First-principles data

Within PBEsol on HSE06 geometries, the Fe_Ga-As_N associate in wurtzite GaN (charge +1, spin 2, about C3v symmetry, nucleus: Ga with 4 N at 1.94 to 2.00 Å, 4.66 Å from the atom with the most spin) (remark: may be spin-contaminated; the isotropic part lacks core polarization) is found to have an isotropic ⁶⁹Ga hyperfine coupling a of 1.48 MHz and an axial ⁶⁹Ga hyperfine coupling b (A∥ = a + 2b) of 0.37 MHz.